Sn5O6 (P21/c), (100) surface, ending in Sn over O and O, from the bulk band edges by r2SCAN+rVV10 => ionization energy 5.00 eV
cubic aluminum fluoride, (110) surface, outermost layer half a layer of F, subsurface AlF, from the bulk band edges by HSE06 hybrid DFT => ionization energy 14.19 eV
Zn2SiO5 (Imm2), (100) surface, outermost layer 2 Zn, subsurface 2 O, from the bulk band edges by HSE06 hybrid DFT => ionization energy 7.84 eV
manganese(II) metaphosphate (MnP2O6) (C2/c), (100) surface, outermost layer O, subsurface O and O, from the bulk band edges by HSE06 hybrid DFT => ionization energy 8.29 eV
MgZnSi2As4 (I-4), (101) surface, ending in half a plane of As over Mg, from the bulk band edges by r2SCAN meta-GGA => ionization energy 4.66 eV
ScZrMoO6 (P42nm), (110) surface, outermost layer O, subsurface 2 O, from the bulk band edges by r2SCAN+U => ionization energy 6.36 eV
HgCd2S3 (Cc), (010) surface, ending in HgCdS2 over Cd2S2, from the bulk band edges by HSE06 hybrid DFT => ionization energy 6.58 eV
potassium hexabromoselenate (K2SeBr6) (P4/mnc), (201) surface, outermost layer half a layer of Br, subsurface half a layer of Br, half a layer of K2Br2, half a layer of Br, Se, half a layer of Br and K2Br2, from the bulk band edges by r2SCAN+rVV10 => ionization energy 6.74 eV
CBTS (BaCu2SnS4) (P3121), (0001) surface, outermost layer half a layer of Ba, subsurface S, from the bulk band edges by HSE06 hybrid DFT => ionization energy 4.02 eV
Cu2Al2Se3S (C2), (001) surface, outermost layer Cu, subsurface Se, from the bulk band edges by HSE06 hybrid DFT => ionization energy 5.84 eV
ZnCoF6 (R-3), (10-11) surface, outermost layer half a layer of Zn, subsurface F, from the bulk band edges by HSE06 hybrid DFT => ionization energy 11.63 eV
chalcopyrite AgAlS2 (I-42d), (101) surface, ending in Ag over S, from the bulk band edges by HSE06 hybrid DFT => ionization energy 6.57 eV
iron pyroborate (Fe2B2O5) (P-1), (10-1) surface, outermost layer O, subsurface Fe, B and O, from the bulk band edges by r2SCAN+U => ionization energy 4.92 eV
NaNiF3 (Pnma), (010) surface, ending in F over Ni, from the bulk band edges by r2SCAN+U => ionization energy 7.31 eV
Ca2CuF8 (C2/m), (110) surface, outermost layer F, subsurface Cu, from the bulk band edges by HSE06 hybrid DFT (remark: The electron affinity lies outside the usual range, so it may be wrong) => ionization energy 11.36 eV
ZnMnSiO4 (Cmcm), (110) surface, outermost layer half a layer of Mn, subsurface 3 O, from the bulk band edges by HSE06 hybrid DFT => ionization energy 5.08 eV
strontium germanate (SrGeO3) (P21/c), (012) surface, outermost layer O, subsurface 3 O, from the bulk band edges by HSE06 hybrid DFT => ionization energy 7.62 eV
KPr(SO4)2 (P-1), (011) surface, outermost layer K, subsurface O, from the bulk band edges by HSE06 hybrid DFT (remark: 4f levels left out) => ionization energy 7.30 eV
aluminum niobate (AlNbO4) (P2/c), (010) surface, outermost layer 2 O, subsurface Al, from the bulk band edges by r2SCAN meta-GGA => ionization energy 7.53 eV
Sr3NF3 (Pm-3m), (110) surface, outermost layer half a layer of Sr2F2, subsurface SrNF, from the bulk band edges by r2SCAN meta-GGA (remark: The ionisation energy lies outside the usual range, so it may be wrong) => ionization energy 1.42 eV
Ag2VO2(PO4) (C2/m), (201) surface, ending in 2 Ag over O, from the bulk band edges by HSE06 hybrid DFT => ionization energy 7.54 eV
tetragonal lanthanum oxyfluoride (P4/nmm), (001) surface, outermost layer half a layer of F, subsurface La, from the bulk band edges by r2SCAN meta-GGA => ionization energy 6.94 eV
orthorhombic Sr2ScGaO5, (110) surface, outermost layer half a layer of Sc, subsurface SrO, from the bulk band edges by r2SCAN meta-GGA => ionization energy 3.68 eV
SrYCuSe2S (Cmcm), (130) surface, outermost layer Cu, subsurface SrS, from the bulk band edges by r2SCAN meta-GGA => ionization energy 4.27 eV